- MgSiB2O6 [R-3], at 600 K: DFT-r2SCAN frequency at 50% cumulative lattice thermal conductivity for 100 nm grains 186 cm-1, frequency at 90% cumulative lattice thermal conductivity for 100 nm grains 441 cm-1
- Sr3Cu2O5 [Immm], at 300 K: DFT-r2SCAN frequency at 50% cumulative lattice thermal conductivity for 100 nm grains 103 cm-1, frequency at 90% cumulative lattice thermal conductivity for 100 nm grains 268 cm-1
- NiBaF5 [P2_12_12_1], at 600 K: r²SCAN+U frequency at 50% cumulative lattice thermal conductivity for 100 nm grains 46 cm-1, frequency at 90% cumulative lattice thermal conductivity for 100 nm grains 103 cm-1
- cubic elpasolite YNaCs2F6, at 300 K: DFT-r2SCAN frequency at 50% cumulative lattice thermal conductivity for 100 nm grains 46 cm-1, frequency at 90% cumulative lattice thermal conductivity for 100 nm grains 189 cm-1
- SnCa4S5 [I4], at 600 K: DFT-r2SCAN frequency at 50% cumulative lattice thermal conductivity for 100 nm grains 111 cm-1, frequency at 90% cumulative lattice thermal conductivity for 100 nm grains 230 cm-1
- RhNiF6 [R-3], at 600 K: r²SCAN+U frequency at 50% cumulative lattice thermal conductivity for 100 nm grains 76 cm-1, frequency at 90% cumulative lattice thermal conductivity for 100 nm grains 198 cm-1
- SrMg2As2O8 [P-1], at 300 K: DFT-r2SCAN frequency at 50% cumulative lattice thermal conductivity for 100 nm grains 64 cm-1, frequency at 90% cumulative lattice thermal conductivity for 100 nm grains 187 cm-1
- Ba4Cu2O7 [P21/c], at 600 K: DFT-r2SCAN frequency at 50% cumulative lattice thermal conductivity for 100 nm grains 52 cm-1, frequency at 90% cumulative lattice thermal conductivity for 100 nm grains 124 cm-1